transition-state theory on optB88-vdW//r2SCAN+rVV10 (no better than guessing on published processes) run on bare W(110) vs. a-SiO2 (4.1 OH/nm²), initial uptake of tris(dimethylamino)silane after the inhibitor (dimethylamino)trimethylsilane (100 Pa; a layer with a one-molecule gap in each cell wherever it stays), partial pressure of the precursor: 10 Pa (remark: r2SCAN+rVV10 missed its lab check on sticking probabilities; first steps on ideal surfaces, not a film's selectivity; one patch of a glass that a learned potential made; the slab has a lower form; this approach missed its lab check on selectivity; uptake on SiO2 is rough; uptake on W(110) is rough) finished: log10 of the uptake rate on W(110) over that on SiO2 (150 °C) = 7.9, log10 of the uptake rate on W(110) over that on SiO2 (250 °C) = 7.8